Simulation summary

crystal & symmetry & method & result \\
\hline
Cs2IF & P4/nmm & r²SCAN+rVV10 & valence-band hole effective mass within the ab plane 3.1 m_0; mh* along c 22 m_0 \\
Zr2Ir2BiSb & Pm & r²SCAN & hole effective mass along the b axis 0.52 m_0; hole effective mass mh* at 10° from the (100) normal 0.58 m_0; mh at 10° to [001] 0.70 m_0 \\
rankinite (Ca3Si2O7) & - & r²SCAN & mh at 5° to [001] 2.5 m_0; hole effective mass along the b axis 2.8 m_0; hole effective mass mh* at 5° from the (100) normal 11 m_0 \\
monoclinic Ac1 Pu1 S4 Tl2 & P2/m, #10 & r²SCAN+rVV10 & hole effective mass at 9 degrees from the crystallographic a direction 5.4 m_0; hole effective mass along the b axis 6.7 m_0; hole effective mass at 9 degrees from the direction perpendicular to the ab plane 18 m_0 \\
Au2CdAt4 & I-42m & r²SCAN+rVV10 & valence-band hole effective mass within the ab plane 0.61 m_0; mh* along c 0.82 m_0 \\
orthorhombic Cl3 F1 Rb4 & Cmmm, #65 & r²SCAN+rVV10 & mh* along c 2.1 m_0 \\
trigonal Br2 C1 Gd1 Y1 & P3m1, #156 & r²SCAN+rVV10 & valence-band hole effective mass within the ab plane 1.2 m_0; mh* along c 20 m_0 \\
rhombohedral Br8 K4 Na1 Rb3 & R-3m, #166 & r²SCAN+rVV10 & valence-band hole effective mass within the ab plane 3.1 m_0; mh* along c 3.1 m_0 \\
C12H12CuN10O6 & P-1 & r²SCAN+rVV10 & mh* at 3° from [1−10] 9.1 m_0; hole effective mass at 20 degrees from the direction perpendicular to the ab plane 34 m_0 \\
LiBaMnS3 & P21/m & r²SCAN & hole effective mass along the b axis 1.5 m_0; mh at 4° to [001] 1.9 m_0; hole effective mass mh* at 4° from the (100) normal 7.2 m_0 \\
trigonal F6 Hg1 Sr1 Zn1 & P-31c, #163 & r²SCAN & valence-band hole effective mass within the ab plane 5.5 m_0; mh* along c 23 m_0 \\
BaCoNpO5 & C2/c & r²SCAN+U & hole effective mass along the b axis 1.9 m_0; hole effective mass at 14 degrees from the crystallographic a direction 2.7 m_0; hole effective mass at 14 degrees from the direction perpendicular to the ab plane 2.9 m_0 \\
SrCa3Se4 & P4/mmm & r²SCAN+rVV10 & valence-band hole effective mass within the ab plane 0.74 m_0; mh* along c 0.83 m_0 \\
orthorhombic F5 La3 O2 & Pnma, #62 & r²SCAN & hole eff. mass (a direction) 1.3 m_0 \\
monoclinic As3 Ge2 P1 Zn2 & C2, #5 & r²SCAN & hole effective mass at 3 degrees from the crystallographic a direction 0.29 m_0; hole effective mass along the b axis 0.36 m_0; hole effective mass at 3 degrees from the direction perpendicular to the ab plane 0.37 m_0 \\
triclinic C15H19NO4 & P-1, #2 & r²SCAN+rVV10 & hole effective mass along the b axis 2.2 m_0 \\
Sr2ZnSb2 & Cmc21 & r²SCAN+rVV10 & hole eff. mass (a direction) 0.21 m_0; hole effective mass along the b axis 0.63 m_0; mh* along c 0.83 m_0 \\
monoclinic Cs3 F7 La1 & Cm, #8 & r²SCAN & hole eff. mass (a direction) 1.4 m_0; hole effective mass perpendicular to the ab plane 21 m_0; hole effective mass along the b axis 29 m_0 \\
Li2CuF6 & Pnnm & r²SCAN & mh* along c 11 m_0 \\
PbPtH2F8 & C2/m & r²SCAN+rVV10 & mh* along c 0.67 m_0; hole effective mass along the b axis 2.4 m_0 \\
monoclinic Br5 Hg1 K1 Mn1 & C2/c, #15 & r²SCAN+U+rVV10 & effective mass of holes in the [101] direction 4.3 m_0; effective mass of holes in the [10−1] direction 5.3 m_0; hole effective mass along the b axis 19 m_0 \\
tetragonal Ag1 Ba1 F1 S1 & P4/nmm, #129 & r²SCAN & valence-band hole effective mass within the ab plane 0.80 m_0 \\
rhombohedral Np1 Rb1 Se2 & R-3m, #166 & r²SCAN+rVV10 & valence-band hole effective mass within the ab plane 0.86 m_0; mh* along c 2.7 m_0 \\
Tl2S & R3 & r²SCAN+rVV10 & valence-band hole effective mass within the ab plane 1.7 m_0; mh* along c 1.4 m_0 \\